Computed values

Formula, Space group, Case, Method, Remark, Formation energy [eV]
hcp Ru, P63/mmc, "neutral single vacancy, 36-atom cell, from the pure elements", DFT (PBE), -, 2.8
Ni2CuAl3, P4mm, "neutral nickel antisite on the copper site, 24-atom cell, from the pure elements", DFT (PBEsol), -, -0.3
WVS4, P-6m2, "neutral sulfur vacancy defect (next to 3 V), 24-atom cell, from the pure elements", MACE-MPA-0 (machine-learned potential), doubtful: it includes the strain energy of another functional's geometry, 1.3
ordered Ge1.5Si1.5N4, Pm, "neutral silicon vacancy defect (site 1 of 3), 28-atom cell, from the pure elements", SevenNet-0 (machine-learned potential), -, 10.9
BaTiO3, C2221, "neutral O vacancy (site 4 of 5), 30-atom cell, from the pure elements", MACE-MPA-0 (machine-learned potential), -, 5.0
BiSb3Te6, -, "neutral tellurium vacancy defect (site 1 of 6) in a sheet, 20-atom cell, from the pure elements", DFT (PBEsol), -, 1.2
GeTi3O8, C2/m, "neutral Ge vacancy, 48-atom cell, from the pure elements", DFT-LDA, doubtful: it includes the strain energy of another functional's geometry, 10.3
Ge11Si, P3m1, "neutral silicon antisite on the germanium site (site 8 of 11), 48-atom cell, Si-rich", DFT (PBEsol), -, 0.1